Task: estimate the RPBE//rev-vdW-DF2 result for Ir(C2H4)2Cp adsorbed on Ir(211) precovered with 7.7 O per nm² (slab cell with a surface area of 1.82 nm²) (remark: the same calculation in rev-vdW-DF2 missed its lab check on clean surfaces).
Answer: formation energy (against Ir(C2H4)2Cp(g)) -0.23 eV

Task: estimate the r²SCAN-D4/SMD//B3LYP-D4 result for the aqueous cleavage of the Si-O bond of Si(CH3)2(OH)-OSi(OH)3 (a cluster model of a low-k organosilicate) by F⁻ (3 further explicit waters, etchant at 1 mol/L, associative path) (remark: this method missed its lab check; the change with temperature is unreliable).
Answer: log10 of the Eyring rate constant per bond (s⁻¹) at 80 °C and 1 M etchant 1.3

Task: estimate the r2SCAN result for a Zn atom (bonded to 4 O at 1.96 to 2.07 Å) in amorphous In-Zn oxide (In:Zn = 1:5) (defect-free, quenched sample 5) (remark: such values missed their lab check; a learned potential made the glass).
Answer: QCC C_Q for Zn-67 16.4 MHz and EFG asymmetry parameter η 0.82

Q: What does HSE06 give for a W-on-In substitution in indium aluminum phosphide InAl3P4 (P-43m, cubic) (ordered phase of the alloy)?
A: The nearest-neighbour W–P distance, charge state +2 is 2.34 Å, the off-center distance of the W dopant, charge state +2 is 0.03 Å, the nearest-neighbour W–P distance, charge state +1 is 2.37 Å, the off-center distance of the W dopant, charge state +1 is 0.02 Å, the nearest-neighbour W–P distance, charge state 0 is 2.37 Å and the off-center distance of the W dopant, charge state 0 is 0.02 Å.

Task: estimate the HSE06 ΔSCF on r²SCAN+rVV10 geometries result for a Cl atom (in BCl2; bonded to B; accepting an H bond from O; one of 2 alike) of the adsorbed product of the step O-H* + BCl3 → O-BCl2* + HCl on hydroxylated wurtzite ZnO(10-10) slab with surface densities of 3.0 terminal OH, 3.0 bridging OH and 3.0 H2O per nm² (adsorption density 0.75 nm⁻²) (remark: not checked against measurements; the product may have lower forms).
Answer: ΔBE(Cl 2p3/2) vs. Cl bonded to B in BCl3(g) -3.14 eV

Task: estimate the HSE06 (partly with r²SCAN force constants) + T-matrix result for P at an interstitial site in c-boron nitride (in the q = +3 charge state) (remark: not checked against measurements; the defect's scattering is probably a little low; a charged defect's resonance can depend on the cell's size; from a small supercell, whose images affect the defect strongly).
Answer: lowest frequency of resonant phonon scattering, identified from phase shifts, sharp or broad 9.6 THz

Task: estimate the rev-vdW-DF2 result for the band of the Hf-Cl stretch of Cl bonded to Hf (the higher in wavenumber of 2 such; one mode per cell) at the reacting site before the step O-H* + O-HfCl3* → (O)2HfCl2* + HCl (earlier: HfCl4 binds at O-H and loses Cl as HCl) on amorphous InGaZnO4 surface carrying 6.9 × 10¹⁴ OH/cm² (1.2 nm² per periodic cell) (remark: not checked against measurements; one small patch, and a learned potential made the glass).
Answer: surface-normal component of the infrared intensity per cell 21 km/mol

Task: estimate the r²SCAN with half a core hole result for an O atom (neighbours Ga at 2.00 Å (which has 6 O), Zn at 2.02 Å (4 O), In at 2.19 Å (5 O), In at 2.35 Å (5 O)) in amorphous In-Ga-Zn-O (In:Ga:Zn = 3:2:1) (pristine, quenched model 2, 1 eV broadening, energies calibrated against the measured ZnO peak) (remark: not checked against measurements; a learned potential made the glass).
Answer: absolute height of the 1st of 2 peaks in the oxygen K-edge absorption spectrum 0.64 Mb and O K-edge XAS peak cross-section (peak 2 of 2) 1.25 Mb

Q: What does HSE06 give for a Mg-on-Al substitution adjacent to a Mg-on-Al substitution in sapphire (alumina) (charge 0, spin 1, about Ci symmetry, nucleus: O with 3 Al at 1.85 to 1.93 Å and 1 Mg at 2.04 Å, 2.55 Å from the atom with the most spin, mean of 2 alike)?
A: The PAW-sphere p spin population of the atom is 0.041 electrons.

Task: estimate the r2SCAN result for Ru diffusion along the Σ11 (113)[1-10] symmetric tilt grain boundary in fcc Cu (remark: this method missed its lab check).
Answer: Em(Ru_Cu–V_Cu) along [1-10] 0.63 eV and Em(Ru_Cu–V_Cu) along [33-2] 1.09 eV

Q: What does optB86b-vdW on r²SCAN geometries give for Sc on Al's site in CuAl2 (I4/mcm) (rich limits set by the pure elements or spontaneous vacancies, ignoring other compounds) (remark: not checked against measurements)?
A: The solution energy of Sc under Cu-rich conditions, relative to bulk Sc is -1.01 eV and the solution energy of Sc under Al-rich conditions, relative to bulk Sc is -0.77 eV.

Task: estimate the r²SCAN+rVV10 result for RuAl (110) surface, bare before adsorption, with 12.0 × 10¹⁴ O atoms/cm² adsorbed (1.00 nm² slab cell) (remark: a rebuilt layer, which a real surface needn't reach; r2SCAN+rVV10's magnetism here may be an artefact; this method missed its lab check on level shifts).
Answer: ΔWF vs. unmodified surface 0.48 eV